DFT results

HSE06 hybrid DFT run on SrPdMg (P-6m2), in the unit cell of SrPdIn finished: density of states within about 0.2 eV of the Fermi level = 0.368 states/eV per atom, mean Fermi velocity = 8.043 10⁵ m/s
HSE06 hybrid DFT run on Ti2MoNi (P4/mmm) finished: density of states within about 0.2 eV of the Fermi level = 0.575 states/eV per atom
r2SCAN meta-GGA run on Fe3SnAl2 (P4/mmm) (remark: doubtful: it relaxed to a cell whose proportions differ from the given one's by over 8%) finished: density of states within about 0.2 eV of the Fermi level = 0.652 states/eV per atom, spin polarisation near the Fermi level = -64.16 %, elastic constant C11 = 106.9 GPa, elastic constant C12 = 113.3 GPa, elastic constant C13 = 59.88 GPa, elastic constant C33 = 195.0 GPa
TASK run on Na2PtO2 (P-3m1), in the unit cell of Na2NiO2 finished: density of states within about 0.2 eV of the Fermi level = 1.014 states/eV per atom